crystal & space group & method & E_form [eV atom⁻¹] \\
\hline
RbAlTi2O6 & C2/m & r2SCAN+rVV10 & -3.20 \\
Ta4W6Al5 & Cmmm & DFT-PBE & -0.13 \\
BeSnF4 & P2_1/m & r2SCAN+rVV10 & -2.98 \\
Y2CoAl6 & Fm-3m & DFT-PBE & -0.50 \\
CoV2O4 & I4_1/amd & r2SCAN+U & -2.21 \\
NaAg3O2 & Ibam & DFT-PBE & -0.48 \\
Co7Zn & Im-3m & DFT (r2SCAN) & 0.01 \\
1T-Li2MnO2 & - & DFT-PBE & -1.59 \\